Computed values

At the RPBE on r²SCAN geometries level, vacancy-assisted rhodium migration in HfC [Fm-3m] (Hf sublattice, paired with V_Hf, rich limits at the elemental references or the onset of spontaneous vacancy formation, other compounds not considered) (remark: the same calculation in r2SCAN missed its lab check; a lower path may be missing; diffusion in real samples may be far faster) shows a Q with thermal equilibrium vacancies (Hf-rich limit) of 10.48 eV and a Q with thermal equilibrium vacancies (C-rich limit) of 9.36 eV.
According to ωB97M-V//r²SCAN+rVV10, the reaction Mg* + F* + SiCl4(g) → MgCl* + SiFCl3(g) at a top Mg atom (originally bonded to 3 O and 3 F) on fluorinated MgO(111), with 13.1 F per nm² (periodic surface cell, 1.22 nm² in area) (remark: not checked against measurements) has a reaction energy for uptake of the ligand of 0.14 eV.
According to LDA, barium and molybdenum co-doped HfO2, antipolar orthorhombic phase (Pbca), at 6.25% and 6.25% of cation sites, respectively (0 GPa, Hf28Ba2Mo2O64 quasirandom supercell, single configuration) (remark: not checked against measurements) has a relative energy with respect to the ferroelectric Pca2_1 phase of -11.6 meV per formula unit.
According to PBEsol on HSE06 geometries, a fluorine dopant on an oxygen site adjacent to a carbon dopant on an aluminum site in alpha-Al2O3 (charge +1, spin 1/2, about C1 symmetry, nucleus: F with 3 Al at 1.85 to 2.11 Å, part of the defect, 2.97 Å from the atom with the most spin) (remark: in a test radical the isotropic part was over 25% off the all-electron value) has a ¹⁹F isotropic hfc constant of 19.1 MHz and an axial component b of the fluorine-19 hyperfine interaction (A∥ = a_iso + 2b) of 2.27 MHz.
At the r²SCAN+rVV10 level, polar orthorhombic (Pca21) ZrO2 with Ga on 6.25% of the cation sites and compensating vacancies on 1.56% of the O sites ((111) film at 0% biaxial strain, one quasi-random Zr30Ga2O63 cell, uniform polarization reversal with oxygen crossing the cation planes, through Pbcm) (remark: not checked against measurements) shows a transition-state energy for polarization switching, relative to the initial polar state of 127.6 meV per formula unit, a ΔE between final and initial polarization states, E_final − E_initial, with dopants kept on their original sites of 9.9 meV per formula unit, a P_s = ΔP/2 along the c axis of 71.7 μC/cm2 and an out-of-plane spontaneous polarisation of 41.8 μC/cm2.
At the DD-r²SCAN level, C on N's site next to a vacancy of N in beta-Si3N4 [P63/m] (on the N site with 3 Si neighbours at a mean 1.73 Å and the N site with 3 Si neighbours at a mean 1.74 Å, net spin 0 μB at charge +2 and 1 μB at charge +1, in a metastable form at charge +1) (remark: one charge is never the lowest (negative U)) shows a trap level E_t − E_v (2+/+) of 1.99 eV and a trap depth E_c − E_t (2+/+) of 4.96 eV.
According to rev-vdW-DF2, the reaction Ru(cymene)(tmm)* → Ru(CH2C(CH)CH2)(cymene)* + H* on Ru(0001) precovered with 3.8 NH per nm² (1.59 nm² cell, cymene: p-cymene, tmm: trimethylenemethane) has a d(C–H) at the transition state for the bond being cleaved of 1.57 Å, a magnitude of the imaginary frequency at the transition state in the rigid-slab approximation of 855 cm⁻¹, a net adsorbate charge at the transition state from Bader analysis of -0.22 e and a ΔE_ZPE‡ for the forward reaction of -0.12 eV.
According to transition-state theory with Eckart tunneling on ωB97M-V//ωB97X-D3(BJ), the vapor-phase exchange reaction [Cu(acac)2] + SiCl4 → [Cu(acac)Cl] + SiCl3OC(CH3)(CHC(CH3)(O)) (acac: acetylacetonate) (remark: not checked against measurements) has a log10 k at 100 °C (high-pressure limit, k in cm³ molecule⁻¹ s⁻¹) of -21.4, a log10 k at 200 °C (high-pressure limit, k in cm³ molecule⁻¹ s⁻¹) of -20.2, a log10 k at 300 °C (high-pressure limit, k in cm³ molecule⁻¹ s⁻¹) of -19.4 and a log10 k at 400 °C (high-pressure limit, k in cm³ molecule⁻¹ s⁻¹) of -18.8.
At the LAK ΔSCF on r²SCAN geometries level, a Zn atom (neighbours O at 1.88, 1.93 and 2.03 Å; H at 1.66 Å; nearest metal Zn at 2.66 Å; 1.66 Å from the defect) at interstitial H (charge -1; as H on metal; nearest metals Zn at 1.7 Å, Zn at 1.8 Å, Zn at 1.9 Å, Ga at 3.5 Å and In at 3.5 Å) in amorphous InGaZnO_x (In/Ga/Zn molar ratio 2/1/3) (remark: not checked against measurements; a learned potential made the glass; usually not the lowest form at this charge; includes a lasting rearrangement of the glass; without the cell's charged background, about 0.2 eV higher per unit of positive charge) shows a ΔE_B(Zn 2p) with respect to the pristine-film Zn average of -0.39 eV.
According to harmonic transition-state theory on rev-vdW-DF2, the reaction O2* → 2 O* on Ir(111) precovered with 1.2 (Cp) per nm² (1.61 nm² cell) (remark: this method missed its lab check on clean surfaces' barriers) has a log10 of the rate constant of the forward reaction in s⁻¹ at 200 °C of 12.1, a log10 of the rate constant of the forward reaction in s⁻¹ at 300 °C of 12.3, a log10 of the rate constant of the forward reaction in s⁻¹ at 400 °C of 12.4 and a common logarithm of the rate constant of the back reaction in s⁻¹ per site, at 300 °C and unit coverages of -7.4.
According to RPBE, isolated Ag_ad on Cu(110) (biaxial tension, ε = 1.5%) (remark: the same calculation in r2SCAN+rVV10 missed its lab check on metal adatoms) has an E_ad, free-atom reference (negative for exothermic adsorption) of -2.111 eV.
According to r²SCAN ΔSCF on r²SCAN+rVV10 geometries, a C atom (in C3H9O4Si; bonded to 3 H and C) of the adsorbed product of the step O-SiHMe(OEt)* + O3 → O-SiMe(OEt)(OOOH)* (earlier: SiHMe(OEt)2 binds at O-H and loses OEt as EtOH) on silanol-terminated SiO2 (α-cristobalite, (101) face) with 4.9 single ≡Si–OH sites per nm² (adsorbate coverage of 0.61 per nm²) (remark: not checked against measurements; the product may have lower forms) has a core-level C 1s binding-energy shift (relative to C bonded to 3 H and C in gaseous SiHMe(OEt)2) of -0.11 eV, an initial-state part of the C 1s shift (relative to C bonded to 3 H and C in gaseous SiHMe(OEt)2) of 0.55 eV and a final-state (screening) part of the C 1s shift (relative to C bonded to 3 H and C in gaseous SiHMe(OEt)2) of -0.66 eV.
At the r²SCAN level, Bi on Si's site next to C on Si's site in diamond cubic Si [Fd-3m] (in its lowest form at each charge) shows an Ω_rel at q = 0 of -5.9 Å^3, a dE_f/dε for biaxial strain in the (001) plane, tension positive, q = 0 of 45 meV/%, a minimum ∂E_form/∂ε over orientations, uniaxial tension along [110] with lateral relaxation, charge state 0 of -19 meV/% and a strain sensitivity of the defect formation energy under [110] uniaxial tensile stress, signed maximum over orientations (q = 0) of 62 meV/%.
At the HSE06-D3(BJ) on r²SCAN+rVV10 geometries level, a bilayer of GaSe-type GaInS2 (S-In-Ga-S from the bottom) on SnS2 midway between AbC AbbA and AbC BccB stacking (anion positions in capital letters, lowest plane first, strained to remove the lattice mismatch) (remark: not checked against measurements; sensitive to the layer spacing, which this method didn't relax) shows an energy relative to AbC AbbA stacking of 21.92 meV per unit cell.
At the RPBE//rev-vdW-DF2 level, the dissociation of adsorbed H2O into adsorbed OH and H on Mo(321) with 2.4 preadsorbed Cp ligands per nm² (slab area 1.67 × 10⁻¹⁴ cm² per cell) (remark: not checked against measurements; the layer rearranges into a lower form than its reference; the layer has a lower arrangement that the search missed) shows a reaction energy E_rxn, non-interacting separate adsorbates of -1.70 eV.
At the HSE06 level, an O vacancy in amorphous In-W oxide (In:W = 5:1) (mean over 7 sites with 3 In around the O site, Fermi level at the conduction band minimum, against ½O2) (remark: a learned potential made the glass; not checked against measurements; single trapped electrons weren't searched, and may be lower in hybrids; at some sites another trap is over 1 eV lower) shows a formation energy at charge 0 of 2.91 eV.
At the level of a mean-field microkinetic model on optB88-vdW//rev-vdW-DF2 (worse than guessing on published processes), the TiF4/purge/SiH3CH3/purge sequence for thermal ALD of TiSi2 on Si-terminated C49-TiSi2(021) (cell with a < c < b) (doses: 10 Pa for 2 s then 100 Pa for 10 s, with 5 s purges) (remark: this model missed its lab check; some by-products' volatility is assumed; saturation is unsure, as dense layers rebuild the surface; no growth of TiSi2, with solid TiC favoured; that may be false, as this functional puts deposition too far uphill) shows a net growth per cycle (GPC) of Si at 200 °C of 0.011 atoms/nm² and a net growth per cycle (GPC) of Ti at 200 °C of 0.023 atoms/nm².
At the r²SCAN level, a silicon dopant on a hafnium site adjacent to a scandium dopant on a hafnium site in monoclinic HfO2 (defect charge of -1) shows a net Bader charge of one oxygen atom located 1.2 Å from the centre of the defect of -1.48 e, a net Bader charge of one oxygen atom located 1.3 Å from the centre of the defect of -1.48 e, a q_Bader(O) for one atom 2.5 Å from the defect center (lower of 2 distinct values at this distance) of -1.50 e, a 2-atom average QTAIM charge for the higher-valued of 2 kinds of O site 2.5 Å from the defect centre of -1.33 e, a net Bader charge of one oxygen atom located 2.9 Å from the centre of the defect of -1.35 e and a net Bader charge of one oxygen atom located 3.0 Å from the centre of the defect of -1.51 e.
At the r²SCAN+rVV10 level, t-Hf0.5Zr0.5O2:Gd (P42/nmc) with 12.5% Gd on the cation sublattice and 3.12% charge-compensating V_O on the O sublattice (coherent with the (111) plane of the polar phase at +2% biaxial strain, in its own most stable orientation, one SQS supercell (Hf14Zr14Gd4O62)) (remark: this method missed its lab check; the polar phase is strongly distorted; the tetragonal cell is distorted, and is tetragonal only on average) shows an energy above the polar Pca2_1 film of -21.0 meV per formula unit.
At the LC-ωPBE-D3(BJ)/SMD//B3LYP-D4 level, the aqueous cleavage of the Si-Br bond of Si(SiH3)3-Br (a cluster model of silicon after a halogen's etch) by acid hydrolysis with H3O⁺ (2 further explicit waters, etchant at 1 mol/L, associative path) (remark: this method missed its lab check; probably too high, as the hydronium must stay beside the bond) shows a ΔG of the reactant complex vs. separated reactants (25 °C) of 33.8 kJ/mol, a ΔG(INT) vs. separated reactants (adduct, 25 °C) of 59.6 kJ/mol and a G(product complex) − G(separated reactants) at 25 °C of 73.1 kJ/mol.
According to r²SCAN, an O atom (bonded to 3 Ga; 3.87 Å from the defect) at interstitial H (charge +1; as a hydroxyl; nearest metals Ga at 2.3 Å, Ga at 2.4 Å, In at 2.8 Å, Ga at 3.0 Å and Ga at 3.0 Å) in amorphous InGaO_x (In/Ga = 1/2) (remark: such values missed their lab check; a learned potential made the glass) has a ¹⁷O C_Q of 6.27 MHz and an electric field gradient asymmetry parameter of 0.19.
According to r²SCAN, V_O with added H near the a-Hf0.5Zr0.5O2/a-SiO2 interface (d_int = 1.2 Å (in a-Hf0.5Zr0.5O2, from interface #1)) (remark: one site in one model; not checked against measurements) has a detachment energy of hydrogen as a free atom, with the charge state staying at +1 of 3.70 eV and a dissociation energy for release of a free H atom, E_F = E_CBM of a-Hf0.5Zr0.5O2 of 2.53 eV.
According to r²SCAN with semicore states, an O atom (bonded to 2 Ga and 1 Zn at 1.83 to 1.99 Å) in amorphous InGaZnO_x (In/Ga/Zn molar ratio 1/4/1) (defect-free, melt-quenched sample 6) (remark: such values missed their lab check; a learned potential made the glass) has a ¹⁷O C_Q of 5.70 MHz.
At the r²SCAN molecular dynamics level, a recoiling Se atom in WSe2 (2H polytype, coordinated by 3 W, 150-atom supercell, T = 0 K, r2SCAN+rVV10 lattice parameters, recoil direction about 3° from [10-10] and 65° from the direction to a bonded neighbor, impact parameter 1.5 Å with the W atom 3.9 Å ahead) (remark: not checked against measurements) shows a threshold displacement energy for any permanent damage of 49.1 eV and a threshold displacement energy for Frenkel pair formation (not necessarily involving the struck atom) of 49.1 eV.
At the r²SCAN+rVV10 level, a shorted capacitor of wurtzite Zn0.67Mg0.33O (0001) between W-ended WN(0001) electrodes (8 cation planes thick, ordered alloy with zigzag chains of the rarer cation, NiAs-type WN strained to fit the film, single domain, planes counted from the interface that the polarization points away from) (remark: not checked against measurements; an interface reacted) shows a polar cation–anion off-centring along the film normal in cation layer 1 of 0.99 Å, a polar cation–anion off-centring along the film normal in cation layer 2 of 0.64 Å, a polar cation–anion off-centring along the film normal in cation layer 3 of 0.63 Å, a polar cation–anion off-centring along the film normal in cation layer 4 of 0.61 Å, a polar cation–anion off-centring along the film normal in cation layer 5 of 0.60 Å and a polar cation–anion off-centring along the film normal in cation layer 6 of 0.59 Å.
According to LC-ωPBE + transition-state theory with a kT/h prefactor, a near-interface Si DB (back bonds to 2 Si + 1 O) in HfO2/SiO2/Si(001) model 2 (0.5 Å into the Si from interface 1, the upper (001) face of Si against SiO2, total charge 0, reaction: Si• + HF → Si-F + H) (remark: one path at one site in one model; the released atom ends up bonded, not free; an end point may not be fully relaxed; the reactants have a lower arrangement; not checked against measurements) has a log10(k_f/s⁻¹) with zero-point energy correction at 125 °C of -1.8 and a log10(k_f/s⁻¹) with zero-point energy correction at 400 °C of 4.4.
At the DD-r²SCAN level, a magnesium dopant on a silicon site adjacent to a carbon-on-silicon antisite defect in 4H-SiC [P63mc] (at the h site of Si and the k site of Si, spin moment 3 μB in charge state +1 and 2 μB in charge state 0) (remark: the spin is unsure) shows a mass-weighted displacement ΔQ between charge states +1 and 0 of 0.83 amu^½ Å and a largest atom displacement on changing charge state, +1/0 of 0.09 Å.
At the HSE06 on r²SCAN geometries level, an O atom (bonded to 1 Ga and 2 Zn; to 1 Ga and 3 Zn without the defect; 2.14 Å from the defect) at an O vacancy (charge +2; the missing O was bonded to 3 Zn; nearest metals Zn at 1.8 Å, Zn at 1.9 Å, Ga at 3.0 Å, Ga at 3.1 Å and Ga at 3.2 Å) in amorphous Ga-Zn oxide (Ga:Zn = 1:2) (remark: such values missed their lab check; a learned potential made the glass; includes a lasting rearrangement of the glass) shows a ¹⁷O C_Q of 4.94 MHz.
According to r²SCAN molecular dynamics, the recoil ejection of Ti from the surface of initially bare TiN(100) surface with N replaced by 2 O (8.4 per nm²) (15.6 eV Ti recoil perpendicular to and away from the surface, site 0.61 Å below the outermost atom, 4 Ti–O surface bonds, cell area 0.71 nm², 0 K, one run) has a Ti restoring force (t = 64.12 fs) of 1.81 eV/Å, a Ti restoring force (t = 80.74 fs) of 1.27 eV/Å, a Ti restoring force (t = 97.58 fs) of 0.67 eV/Å, a Ti restoring force (t = 120.04 fs) of 0.59 eV/Å, a Ti restoring force (t = 142.49 fs) of 0.41 eV/Å and a Ti restoring force (t = 167.75 fs) of 0.21 eV/Å.
At the r²SCAN level, the F-decorated •Ge≡Ge_3 center in the near-interface region of a GeO2/Ge(001) stack (at a depth of 1.5 Å in the Ge from interface 2) (remark: one site in one model; shallow levels aren't counted; a lower structure may be missing) shows an equilibrium charge state for any Fermi level position in the Ge gap of 0.00 e.
According to HSE06 on r²SCAN geometries, an In atom (neighbours O at 2.06, 2.17, 2.19, 2.26, 2.28 and 2.34 Å; nearest metal Zn at 3.19 Å; 4.65 Å from the defect) at an O vacancy with one H 3.3 Å away (charge 0; as H on metal; the missing O was bonded to 1 Ga and 3 Zn; the metals nearest to the vacant site are Ga at 1.7 Å, In at 1.9 Å, Zn at 2.2 Å, Ga at 3.3 Å and In at 3.8 Å) in amorphous InGaZnO_x (In/Ga/Zn molar ratio 3/2/1) (remark: not checked against measurements; a learned potential made the glass; this method's Ga and In couplings were 30 to 70% too small in two measured radicals; the isotropic part lacks core polarization; this form is never the stable one in HSE06) has a ¹¹⁵In isotropic hyperfine coupling constant of 42.7 MHz, a ¹¹⁵In A-tensor principal value (smallest by absolute value) of 40.1 MHz, an intermediate-magnitude principal value of the ¹¹⁵In hyperfine tensor of 40.3 MHz and a largest-magnitude eigenvalue of the In-115 hyperfine matrix of 47.7 MHz.
According to r²SCAN ΔSCF on r²SCAN+rVV10 geometries, a surface Al atom (bonded to 3 N; 1.9 Å below the adsorbate-free surface's top heavy atom) beside intact adsorbed ZnEt2 on AlN(0001) with 3/4 ML of F (1 ML = one per top-layer Al atom) (adsorbate coverage of 1.00 per nm²) (remark: its lab check passed, but had no case like this; the slab has an unscreened polarization field; at best metastable, as a reacted form is lower; a bond of the surface opens) has a relaxation contribution to the Al 2p3/2 chemical shift with respect to the substrate peak of 0.12 eV.